Zn4Au3Ag (space group R-3m)
functional: r²SCAN
unscreened Drude plasma energy: 8.78 eV
minimum Drude plasma frequency over polarization directions: 8.46 eV
energy of the lowest-lying plasmon: 11.54 eV
plasmonic figure of merit −ε′/ε″ at 633 nm: 1.3
solar absorptance αs (opaque): 18 %
fraction of daylight transmitted by a 10-nm-thick film: 32 %

HfMnTlS3 (space group Cmcm)
functional: r²SCAN
N(EF): 0.26 per eV per atom